First-principles data

At the r2SCAN meta-GGA level, F7 H5 K2 [No. 14] shows a K0 of 20 GPa.

At the r2SCAN meta-GGA level, Ag1 La4 Mg1 [No. 123] shows a K0 of 32 GPa.

According to r2SCAN meta-GGA, Ga4 Mg1 O7 [No. 15] has a K0 of 127 GPa.

At the r2SCAN meta-GGA level, Bi1 O3 Y3 [No. 12] shows a K0 of 103 GPa.

According to r2SCAN meta-GGA, ScMgAgGa [F-43m] has a K0 of 79 GPa.

According to r²SCAN+rVV10, A7 phosphorus has a K0 of 68 GPa. In the lab, it shows a bulk modulus of 46 GPa (rhombohedral, powder, high-pressure phase, extrapolated to zero pressure, diamond anvil XRD).

According to r2SCAN meta-GGA, Si1 W1 Zr1 [No. 62] has a K0 of 200 GPa.

According to r2SCAN meta-GGA, Cu1 Pd3 Si4 Sr2 [No. 115] has a K0 of 99 GPa.